At the hybrid DFT (HSE06) level, AlFeLa2C in #123 shows a net magnetic moment μ of 0.50 μB/atom.
At the r²SCAN-L level, hexagonal samaria in #164 shows a net magnetic moment μ of 2.00 μB/atom.
At the HSE03 level, the (10-10) surface of Y3MnAl3Si2 in P-62m (5.9 Å film) (remark: not the ground state) shows a net magnetic moment μ of 0.45 μB/atom.
According to rVV10, the (111) surface plane of Ni3Rh in #221 (film thickness 4.1 Å) has a net magnetic moment μ of 0.85 μB/atom.
According to hybrid DFT (HSE06), the (100) surface plane of beta-CrRbCl3 in #12 (film thickness 18.0 Å) (remark: not the ground state) has a net magnetic moment μ of 0.80 μB/atom.
At the DFT-PBEsol level, Sr8Ir4CoPt3 in R3m shows a net magnetic moment μ of 0.13 μB/atom.
According to rVV10, an ultrathin sheet of Cr2MnO8 in #147 (1 ML) has a net magnetic moment μ of 0.27 μB/atom.
At the hybrid DFT (HSE06) level, the (110) surface of Fe4Ir in I4/m (9.1 Å film) shows a net magnetic moment μ of 2.63 μB/atom.